We ran r2SCAN meta-GGA on a Si dangling bond (backed by two O and one Si) with added NH2 near the interface of SiO2 on Si0.75Ge0.25(110) strained to Si (1.4 Å into the amorphous SiO2 from interface 1) (remark: one site in one model; shallow levels aren't counted; a lower structure may be missing) and found that its charge state stable throughout the band gap of Si₀.₇₅Ge₀.₂₅ is 0.00 e.